Within PBEsol ΔSCF on r2SCAN+rVV10 geometries, a Si atom (in C3H9Si; bonded to 3 C, and to N of the surface) of the adsorbed product of the step N-H* + SiMe3Cl → N-SiMe3* + HCl on NH2/NH-terminated β-Si3N4(0001) with 6.0 NH2 nm⁻² and 6.0 NH nm⁻² (coverage = 0.67/nm2) (remark: its lab check passed, but had no case like this; the product may have lower forms) is found to have a Si 2p3/2 binding energy (referenced to the vacuum level of the adsorbate-free surface, calibrated to one measured line) of 104.57 eV and a Si 2p3/2 BE shift from the substrate signal of 0.01 eV.